First-principles data

formula, symmetry, system, functional, result
SnO2, I4/m, "(100) surface, 16.0 Å film", GGA-PBEsol, specific surface energy 0.89 J m-2
Sr₄As₂O, I4/mmm, "(100) slab, 4.9 Å film", GGA-PBE, calculated minimum direct band gap 0.723 eV